Computed values

Task: estimate the r2SCAN+rVV10 result for Co1 Cu1 Ni1 Ta1 (Pmmm).
Answer: density of states N(E) averaged over approximately EF ± 0.2 eV 1.201 states/eV per atom and average Fermi velocity 2.022 10⁵ m/s

Q: What does r2SCAN+SOC give for In1 Pr1 Se2 (Amm2)?
A: The density of states N(E) averaged over approximately EF ± 0.2 eV is 0.709 states/eV per atom, the largest atomic spin magnetic moment is 1.985 μB and the highest atom-resolved orbital moment mL in absolute value is 0.456 μB.

Q: What does DFT-PBEsol give for Mg2Pd3Si (R-3m)?
A: The density of states N(E) averaged over approximately EF ± 0.2 eV is 0.206 states/eV per atom, the G_VRH is 61.39 GPa, the Hill Young's modulus EH is 159.8 GPa, the elastic constant C11 is 225.6 GPa, the elastic constant C12 is 83.54 GPa and the elastic constant C13 is 83.73 GPa.

Q: What does HISS+SOC give for Pt2 Rh1 Ta3 (P4/mmm)?
A: The density of states N(E) averaged over approximately EF ± 0.2 eV is 0.489 states/eV per atom.

Q: What does MS0 give for PtCu2Sn2 (P-6m2)?
A: The density of states N(E) averaged over approximately EF ± 0.2 eV is 0.260 states/eV per atom.

Q: What does DFT-HSE06 give for Ti3Ag (Pm-3n)?
A: The density of states N(E) averaged over approximately EF ± 0.2 eV is 0.719 states/eV per atom.

Q: What does DFT-r2SCAN give for Si1 Ta1 (I41md) (at the lattice parameters of TaAs)?
A: The density of states N(E) averaged over approximately EF ± 0.2 eV is 0.821 states/eV per atom and the average Fermi velocity is 2.384 10⁵ m/s.

Task: estimate the DFT (LDA) result for BaMgAl (I4/mmm).
Answer: density of states N(E) averaged over approximately EF ± 0.2 eV 0.729 states/eV per atom

Task: estimate the DFT-r2SCAN result for C1 Si6 Sn3 (Imm2) (+1% equibiaxial strain in (001)).
Answer: density of states N(E) averaged over approximately EF ± 0.2 eV 0.133 states/eV per atom, strain energy 1.943 meV per atom and average in-plane stress (tensile positive) 1.367 GPa

Task: estimate the DFT-PBEsol result for Cu1 Pd2 Sn4 (R-3m) (applied [0001]–[1-100] shear of +5.4%).
Answer: density of states N(E) averaged over approximately EF ± 0.2 eV 0.369 states/eV per atom, strain energy 7.230 meV per atom and τ 2.124 GPa

Task: estimate the AM05 result for Ag5Al (P4/mmm) (at 1.5 GPa).
Answer: density of states N(E) averaged over approximately EF ± 0.2 eV 0.283 states/eV per atom

Task: estimate the rVV10 result for Mn2 S6 Sn1 (P-3m1) (at the lattice parameters of TiMn2S6).
Answer: density of states N(E) averaged over approximately EF ± 0.2 eV 0.233 states/eV per atom, spin polarization near the Fermi level -56.51 % and largest atomic spin magnetic moment 2.828 μB

Q: What does rVV10 give for Al2 As1 In3 N4 (R3m) (remark: doubtful)?
A: The density of states N(E) averaged over approximately EF ± 0.2 eV is 0.055 states/eV per atom.

Q: What does AM05 give for Cu3 In3 Pd2 (P-62m)?
A: The density of states N(E) averaged over approximately EF ± 0.2 eV is 0.221 states/eV per atom.

Q: What does HSEsol give for Ni1 Pt1 Zn1 Zr1 (I-4m2)?
A: The density of states N(E) averaged over approximately EF ± 0.2 eV is 0.499 states/eV per atom and the average Fermi velocity is 5.716 10⁵ m/s.

Task: estimate the LAK result for L21 YPd2Sn.
Answer: density of states N(E) averaged over approximately EF ± 0.2 eV 0.486 states/eV per atom and average Fermi velocity 5.340 10⁵ m/s

Task: estimate the DFT-HSE06 result for Bi1 Cd1 In1 Se1 (R3m).
Answer: density of states N(E) averaged over approximately EF ± 0.2 eV 0.035 states/eV per atom

Q: What does DFT-PBEsol give for Sn1 Te2 (P-3m1)?
A: The density of states N(E) averaged over approximately EF ± 0.2 eV is 0.633 states/eV per atom and the average Fermi velocity is 8.560 10⁵ m/s.

Task: estimate the DFT-PBEsol result for Ca1 Ga2 Pd1 Zn1 (I-4m2).
Answer: density of states N(E) averaged over approximately EF ± 0.2 eV 0.460 states/eV per atom, G_VRH 22.10 GPa, Hill Young's modulus EH 60.52 GPa, elastic constant C11 99.28 GPa, elastic constant C12 49.67 GPa and elastic constant C13 75.25 GPa

Task: estimate the rSCAN result for Ca1 Ir2 Nb2 (I4/mmm).
Answer: density of states N(E) averaged over approximately EF ± 0.2 eV 0.502 states/eV per atom

Task: estimate the MS-B86bl result for Ti2VBi (P4/mmm).
Answer: density of states N(E) averaged over approximately EF ± 0.2 eV 0.915 states/eV per atom and average Fermi velocity 2.844 10⁵ m/s

Q: What does DFT-PBEsol give for PdAuIn2 (P-3m1) (-3% biaxial strain in the (0001) plane)?
A: The density of states N(E) averaged over approximately EF ± 0.2 eV is 0.482 states/eV per atom, the average Fermi velocity is 8.280 10⁵ m/s, the strain energy is 15.72 meV per atom and the average in-plane stress (tensile positive) is -3.095 GPa.

Task: estimate the DFT (LDA) result for LaZnIn2 (P4/mmm).
Answer: density of states N(E) averaged over approximately EF ± 0.2 eV 0.475 states/eV per atom and average Fermi velocity 6.255 10⁵ m/s

Task: estimate the rev-vdW-DF2 result for HfGe2 (P6222).
Answer: density of states N(E) averaged over approximately EF ± 0.2 eV 0.376 states/eV per atom

Q: What does DFT (LDA) give for Se1 Te1 Zr1 (C2/m) (+0.8% uniaxial strain parallel to [100])?
A: The density of states N(E) averaged over approximately EF ± 0.2 eV is 0.170 states/eV per atom.

Q: What does DFT-HSE06 give for Ca2 Ga1 Ni1 Pt1 (Imm2) (pressurized to 4.5 GPa)?
A: The density of states N(E) averaged over approximately EF ± 0.2 eV is 0.360 states/eV per atom.

Q: What does DFT (LDA) give for C4 Ge5 Si1 (Cm)?
A: The density of states N(E) averaged over approximately EF ± 0.2 eV is 0.101 states/eV per atom.

Q: What does DFT-r2SCAN give for Al1 As1 P1 Sb1 (R3m)?
A: The density of states N(E) averaged over approximately EF ± 0.2 eV is 0.388 states/eV per atom.

Q: What does LDA (VWN) give for Li2Ga (Cmcm) (+2% uniaxial strain along [010], other dimensions held)?
A: The density of states N(E) averaged over approximately EF ± 0.2 eV is 0.241 states/eV per atom.

Task: estimate the AM05 result for Ba1 Bi2 Cu2 (P4/nmm) (remark: doubtful).
Answer: density of states N(E) averaged over approximately EF ± 0.2 eV 0.366 states/eV per atom

Q: What does DFT-r2SCAN give for Mg1 Rh5 (R32) (+2.4% equibiaxial strain in (0001))?
A: The density of states N(E) averaged over approximately EF ± 0.2 eV is 1.416 states/eV per atom, the strain energy is 18.27 meV per atom and the average in-plane stress (tensile positive) is 8.114 GPa.

Q: What does optB86b-vdW give for Cr1 Nb6 (C2/m) (+1% uniaxial strain parallel to [100])?
A: The density of states N(E) averaged over approximately EF ± 0.2 eV is 1.295 states/eV per atom.